Calculated properties

Crystal & Space group & Theory & Result \\
\hline
Zr5Ni2Ir & I4/mcm & r2SCAN & interband ε2 (0.5 eV) 93; interband ε2 (0.75 eV) 68; interband ε2 (1 eV) 57; interband ε2 (1.25 eV) 42; interband ε2 (1.5 eV) 31; interband ε2 (2 eV) 22 \\
monoclinic In$_{4}$Ag$_{2}$Sr$_{3}$ & C2/m, monoclinic & r2SCAN & interband ε2 (3 eV) 8.2; interband ε2 (5 eV) 4.0 \\
Li2MgPt2Si2 & R-3m & r2SCAN & interband ε2 (3 eV) 7.3; interband ε2 (5 eV) 7.7 \\
tetragonal Zn$_{5}$Ba$_{2}$Si$_{3}$ & P4mm, tetragonal & r2SCAN & interband ε2 (3 eV) 18; interband ε2 (5 eV) 6.5 \\
orthorhombic Cu$_{3}$RhSr$_{4}$ & Pmm2, orthorhombic & r2SCAN & interband ε2 (3 eV) 7.5; interband ε2 (5 eV) 2.5 \\
Hf2TiC3 & Pnma & r2SCAN & interband ε2 (3 eV) 13; interband ε2 (5 eV) 8.7 \\
tetragonal Zn$_{7}$AgY$_{2}$ & P$\bar{4}$m2, tetragonal & r2SCAN & interband ε2 (3 eV) 8.1; interband ε2 (5 eV) 7.3 \\
Pd6PtSi & R-3 & r2SCAN & interband ε2 (3 eV) 11; interband ε2 (5 eV) 5.5 \\